| Compound | Space group | Case | Theory | Remark | Result |
|---|---|---|---|---|---|
| α-cristobalite SiO₂(101) with 2.4 OSiMe3 and 2.4 OH per nm² | - | recoil ejection of OH from the surface, single trajectory, recoil energy 7.402 eV, whole OH group kicked along the outward surface normal, 1 O–Si bond to the surface, group's O atom 4.38 Å below the topmost atom, 1.63 nm² cell, 0 K | r2SCAN molecular dynamics | - | spin magnetic moment within the atom-centered spheres of the OH at 6.15 fs into the trajectory 0.00 μ_B; spin magnetic moment within the atom-centered spheres of the OH at 13.6 fs into the trajectory 0.00 μ_B; spin magnetic moment within the atom-centered spheres of the OH at 22.52 fs into the trajectory 0.43 μ_B; spin magnetic moment within the atom-centered spheres of the OH at 34.52 fs into the trajectory 0.60 μ_B; spin magnetic moment within the atom-centered spheres of the OH at 49.52 fs into the trajectory 0.62 μ_B; spin magnetic moment within the atom-centered spheres of the OH at 67.52 fs into the trajectory 0.67 μ_B |
| gas-phase dissociative electron attachment e⁻ + CoCp(SMe2) → Co(SMe2)⁻ (rearranged) + Cp | - | - | ωB97M-V//ωB97X-D3(BJ) | not checked against measurements | thermochemical threshold at 0 K 1.96 eV |
| Ir(111), with a quarter layer of O in fcc hollows (2×2) | - | surface Ir atom (bonded to 9 Ir, and to Cl of the adsorbate; 1.2 Å below the adsorbate-free surface's top heavy atom; one of 2 alike) beside reacted GaCl3 (split into Cl2Ga (on Ir) and Cl (on Ir)), coverage 0.98 per nm² | RPBE ΔSCF on r2SCAN+rVV10 geometries | its lab check passed, but had no case like this; other products may be lower | EB(Ir 4f7/2) (EF = 0, calibrated to one experimental line) 60.45 eV; Ir 4f7/2 binding energy shift relative to the substrate peak -0.36 eV |
| amorphous In-Zn oxide (In:Zn = 1:3) | - | Zn atom (neighbours O at 1.87, 1.87 and 1.90 Å; nearest metal Zn at 2.74 Å; 3.6 Å from the defect) at interstitial H (charge +1; as a hydroxyl; nearest metals Zn at 2.4 Å, Zn at 2.5 Å, In at 2.6 Å, In at 2.9 Å and Zn at 2.9 Å) | HSE06 ΔSCF on r2SCAN geometries | not checked against measurements; a learned potential made the glass; includes a lasting rearrangement of the glass; without the cell's charged background, about 0.2 eV higher per unit of positive charge | Zn 2p core-level binding energy shift relative to the Zn average in the defect-free film 0.53 eV |
| 3C-silicon carbide | F4̄3m, no. 216 | Al_Si-Al_Si, 3C polytype, charge -1, spin 1/2, about C2v symmetry, nucleus: Si with 4 C at 1.83 to 1.89 Å, 1.83 Å from the atom with the most spin, mean of 2 alike | DFT-HSE06 | - | spin density integrated over the atom's Voronoi cell 0.000 electrons; s contribution to the site's PAW-sphere spin magnetisation -0.003 electrons; integrated p spin density inside the atomic PAW sphere -0.007 electrons; d contribution to the site's PAW-sphere spin magnetisation 0.008 electrons |
| diamond cubic silicon | - | Bi_Si-Zn_Si, charge 0, spin 1/2, about Cs symmetry, nucleus: Si with 4 Si at 2.36 Å, 3.75 Å from the atom with the most spin, mean of 2 alike | DFT-HSE06 | probably depends on the cell's size; the isotropic part lacks core polarization | ²⁹Si principal hyperfine coupling constant (smallest in magnitude) -5.14 MHz; intermediate-magnitude principal value of the ²⁹Si hyperfine tensor -5.53 MHz; ²⁹Si A-tensor eigenvalue of greatest magnitude -18.7 MHz |
| gas-phase ion-pair formation e⁻ + LaH(iPr)2 → La(iPr)2⁺ + H⁻ + e⁻ | - | - | ωB97M-V//ωB97X-D3(BJ) | not checked against measurements | thermochemical threshold at 0 K 6.60 eV |
| N in place of O at the 180° domain wall on (010) in polar orthorhombic (Pca21) ZrO2 | - | with the tetragonal pattern kept and the polar layers in register, charge -1, defect at (0.25, 0.75, 0.25) of the non-polar parent's cell, 3-fold O site, one defect per 54 Å² of wall | r2SCAN+rVV10 | - | shortest bond length of N at its most favourable position at the domain wall 2.06 Å; net Bader charge of N at its preferred position at the wall -1.71 e; shortest bond distance around N in the more stable domain 2.00 Å; q_Bader(N) in the preferred domain -1.65 e |
| amorphous In-Ga oxide (In:Ga = 3:1) | - | O atom (neighbours Ga at 1.98 Å (which has 4 O), Ga at 2.08 Å (5 O), In at 2.24 Å (5 O), In at 2.29 Å (5 O); 2.19 Å from the defect) at an O vacancy (charge +2; the missing O was bonded to 2 In and 1 Ga; nearest metals In at 2.3 Å, Ga at 2.3 Å, In at 2.4 Å, Ga at 3.2 Å and In at 3.4 Å) | DFT-r2SCAN | not checked against measurements; a learned potential made the glass; includes a lasting rearrangement of the glass; without the cell's charged background, about 0.2 eV higher per unit of positive charge; with the core hole its sign may differ | initial-state O 1s core-level shift (CLS) from the mean O binding energy in the defect-free film 0.68 eV; change in the atom's initial-state O 1s binding energy on introducing the defect 0.86 eV |
| antipolar orthorhombic (Pbca) Hf0.5Zr0.5O2 | - | clamped to the polar phase's (101) plane at +3% biaxial strain, in its own lowest orientation, one quasi-random Hf16Zr16O64 cell | r2SCAN+rVV10 | - | CN_eff(Hf) 6.8; mean interatomic distance from Hf to its bonded neighbors 2.147 Å; CN_eff(Zr) 6.8; mean interatomic distance from Zr to its bonded neighbors 2.158 Å; CN_eff(O) 3.4; mean interatomic distance from O to its bonded neighbors 2.152 Å |
| WC (tungsten carbide) | P6̄m2, no. 187 | isostructural with WC, tensile axis [21̄1̄0], superposed isotropic tensile stress held at 2 GPa, remaining stresses relaxed, stress and strain with respect to the hydrostatically expanded crystal | DFT-r2SCAN | - | ε_trans along [0001] at ε_axial = +30% -2.9 % |
| 4H polytype of SiC (P6₃mc) in which titanium occupies 1.56% of the silicon sites (7.6×10²⁰ dopants per cm³) | - | uncharged dopants in a regular array, each on a quasi-cubic site next to 4 carbon atoms, r2SCAN lattice as before doping, 3m symmetry at the dopant, SOC ignored | LAK on r2SCAN geometries | not checked against measurements; another form is close in energy, and other methods may prefer it | average energy of the next-to-lowest Ti d-derived level within the conduction band, referenced to the valence-band maximum 4.05 eV; minimum energy of the second-lowest Ti d band within the conduction band, measured from the valence-band edge 3.87 eV; top of the next-to-lowest Ti d band inside the conduction band, referenced to the VBM 4.34 eV; occupancy of the next-lowest Ti d level in the conduction band 0.0 %; localisation on Ti of the next-to-lowest Ti d level in the conduction band 36 % |